When interstitial H in amorphous InGaZnO4 of low density (5.53 g/cm³) (charge -1, with H bonded to Zn at 1.75 Å, In at 1.95 Å, and 2.62 Å from the nearest O) is calculated with DFT (r2SCAN) (remark: a learned potential made the glass; this method's wavenumbers just missed their lab check), the highest hydrogen mode frequency, harmonic is 1443 cm^-1 and the H Bader charge is -0.47 e.